First-principles data

HSE06-D3(BJ)//r²SCAN+rVV10 with a ωB97M-V cluster correction gives the etch step (*Ge)3GeF + HCl(g) → (*Ge)2GeClF + *GeH (HCl breaking the Ge-Ge back bond) on H-covered Ge(111) with one adatom bound to each topmost Ge (cell area 1.25 nm²) (remark: not checked against measurements) a binding energy of the reactant to the surface (negative if bound) of -0.31 eV and a ΔE (separated reactants → product) of 0.17 eV.
r²SCAN+rVV10 predicts that the reaction PH3(g) → PH2* + H* (dissociative adsorption; PH2 goes to the Si atom and H to the Ge atom) at the two atoms of one dimer (bare Si and bare Ge) on otherwise H-covered Si(001)-2×1 (2.36 nm² cell) (remark: not checked against measurements) has a binding energy before reaction (negative if bound) of -1.18 eV and a reaction energy ΔE, separated reactants → product of -2.12 eV.
ωB97M-V//r²SCAN+rVV10 gives the etch step (*Si)2(*SiH)SiH + H2O(g) → (*Si)2SiH(OH) + *SiH2 (H2O breaking the Si-Si dimer bond) on Si(100)-(2×1) surface with every surface dimer terminated by one H per atom (1.18 nm² supercell) (remark: not checked against measurements) an initial-state adsorption energy E_ads (negative values indicate binding) of -0.26 eV, a ΔE_rxn (separated reactants → product) of -0.85 eV and a product energy relative to the isolated reactants, at the most favourable site found of -0.87 eV.
r²SCAN+rVV10 predicts that the reaction O-H* + Zr(NMe2)4 → O-Zr(NMe2)3* + HNMe2 (first ligand exchange) on α-cristobalite SiO2(101) surface with a single-silanol density of 4.9 nm⁻² (1.63 nm² supercell) (remark: not checked against measurements) has a binding energy before reaction (negative if bound) of -1.12 eV, a reaction energy ΔE, separated reactants → separated products of -1.69 eV, a reaction energy from separated reactants to separated products, best site found of -1.90 eV, an energy of the adsorbed products relative to the separated reactants, before desorption of -2.63 eV and an E_des of the gaseous product of 0.94 eV.
r²SCAN+rVV10 gives the etch step *Hf + *OH + HF(g) → *Hf-F + H2O(g) (HF turning OH into H2O) on aminated (001) monoclinic HfO2 covered by 3.8 bridging NH2 and 3.8 bridging OH per square nanometre (1.06 nm² supercell) (remark: not checked against measurements; the surface is metastable, as it has a lower form) an initial-state adsorption energy E_ads (negative values indicate binding) of -0.49 eV.